{"compound": "HfZrO4", "space_group": "Pc", "system": "(010) surface, 10.1 Å film", "method": "SevenNet-0 (machine-learned potential)", "surface energy γ [J/m²]": 1.47}
{"compound": "ScSbSeTe2", "space_group": "R3m", "system": "two-dimensional (2D) nanosheet, 1-layer", "method": "LDA", "remark": "doubtful", "E_vac − E_CBM [eV]": 4.90}
{"compound": "AlGaAs2", "space_group": "P3m1", "system": "(11-20) surface, 4.0 Å film", "method": "GGA-PBEsol", "valence band maximum below the vacuum level [eV]": 5.67}
{"compound": "rock-salt CsCl", "space_group": "Fm-3m", "system": "(110) surface, 7.3 Å film", "method": "LDA", "valence band maximum below the vacuum level [eV]": 5.58, "experiment": "CsCl (Pm-3m): ionisation energy = 7.71 eV (photoelectric threshold)"}
{"compound": "ZnMgSiGeO6", "space_group": "R3", "method": "rigid-ion Morse (force field)", "elastic stiffness c44 [GPa]": 63.45, "Γ-point frequency of the computational cell's topmost phonon branch [cm-1]": 893.4, "E_mix (ref. MgZnGe2O6 and MgZnSi2O6, both R3) [meV atom⁻¹]": 9.067, "isotropic Poisson ratio (VRH)": 0.304, "longitudinal wave velocity of the polycrystalline aggregate [km s⁻¹]": 7.976, "polycrystalline shear wave velocity [km s⁻¹]": 4.232}
{"compound": "alpha-Bi2SeO5", "space_group": "Aem2", "method": "B3LYP", "theoretical maximum bandgap in the neighbourhood of the Fermi energy [eV]": 4.499, "theoretical ε(lowest unoccupied) − ε(highest occupied) [eV]": 4.499}
{"compound": "KSb", "space_group": "P2_1/c", "method": "PBE+D3", "theoretical band gap [eV]": 0.65, "experiment": "band gap = 0.9 eV"}
{"compound": "Al2NiRu", "space_group": "Fm-3m", "system": "neutral Ru-on-Ni antisite (RuNi), 32-atom supercell, referenced to the pure elements", "method": "SevenNet-l3i5 (machine-learned potential)", "defect formation energy [eV]": -0.10}
{"compound": "SnGe2Te3", "space_group": "Cm", "system": "(010) surface, 6.5 Å film", "method": "HSE06@PBE", "E_vac − E_CBM [eV]": 4.18}
{"compound": "vacancy-ordered double perovskite Cs2MoCl6", "space_group": "Fm-3m", "system": "neutral Mo vacancy, 36-atom cell", "method": "r²SCAN", "density of states N(E) averaged over approximately EF ± 0.4 eV [states/eV per atom]": 0.646, "spin polarisation in the vicinity of the Fermi level [%]": 69.65, "cell spin magnetic moment [μ_B]": 2, "maximum atom-resolved spin moment [μ_B]": 0.714}
{"compound": "AlAg2F5", "space_group": "P4/mmm", "method": "GGA-PBE", "remark": "doubtful: the cell is unstable against strain in DFT", "elastic stiffness c44 [GPa]": 2.72, "isotropic Poisson ratio (VRH)": 0.382}
{"compound": "pyrite-type ZnSe2", "space_group": "Pa-3", "system": "(110) slab, 6.7 Å thick layer", "method": "HSE06@PBE", "E_vac − E_CBM [eV]": 4.08}
{"compound": "anti-CdI2-type Ti2O", "system": "(10-10) slab, 12.9 Å thick layer", "method": "optB86b-vdW", "remark": "doubtful: it includes the strain energy of another functional's geometry", "surface energy γ [J/m²]": 2.93}
{"compound": "ZnCd2Hg3S3Te3", "space_group": "Cm", "method": "Stillinger-Weber (force field)", "Hill shear modulus [GPa]": 22.95, "Hill-averaged Young's modulus [GPa]": 60.76, "Γ-point frequency of the computational cell's topmost phonon branch [cm-1]": 387.7, "E_mix (ref. CdHgSTe and ZnHgSTe, both R3m) [meV atom⁻¹]": -0.914, "isotropic Poisson ratio (VRH)": 0.324, "longitudinal wave velocity of the polycrystalline aggregate [km s⁻¹]": 3.625}
{"compound": "AlScGaN3", "space_group": "I4mm", "system": "(110) surface, 4.3 Å film", "method": "GGA-PBEsol", "E_vac − E_CBM [eV]": 2.86}
{"compound": "Al3Ga2InN6", "space_group": "P3m1", "system": "Ge-on-Ga substitution (GeGa) (site 1 of 2), site fraction 1/6", "method": "AM05", "remark": "doubtful", "cell spin magnetic moment [μ_B]": 0.001, "maximum atom-resolved spin moment [μ_B]": 0.000}